Simulation summary

Within EAM (force field), W3Fe5 [P4/mmm] (external pressure of 4.5 GPa) is found to have a lowest optical-branch frequency at the BZ center (negative for an imaginary mode) of 78.48 1/cm. Within DFT (LDA), Pb2CdI6 [P-31m] (-2.25% (0001) biaxial strain) is found to have a lowest optical-branch frequency at the BZ center (negative for an imaginary mode) of 23.48 1/cm.